DFT results

r2SCAN gives O substituting for N at the Σ7 (21-30) twin boundary in WC-type TaN (substituting for N 1.0 Å from the boundary plane, one solute atom per 0.90 nm²) (remark: not checked against measurements) an E_seg relative to a substitutional site in bulk TaN (negative if bound) of -1.36 eV.